* Sb at the Σ7 (321)[-111] symmetric tilt grain boundary in bcc Mo, substituting on the most open Mo site, one solute atom per 0.93 nm²: r2SCAN (remark: this method missed its lab check) dopant or impurity segregation energy, bulk Mo substitutional site as zero (negative if trapped) -0.97 eV